First-principles data

* SrAl4 [I4/mmm], (100) face, 6.6 Å film: PBEsol mean nearest-neighbour (NN) spacing 2.803 Å, slab thickness between the outermost nuclei 4.739 Å, minimum nearest-neighbour distance 2.612 Å
* ordered W0.5Mo0.5Te2 [Pmma], two-dimensional structure, 2 layers: rVV10 mean nearest-neighbour (NN) spacing 2.765 Å, geometric thickness (center to center of the outermost atoms) 10.78 Å, average interlayer spacing 7.126 Å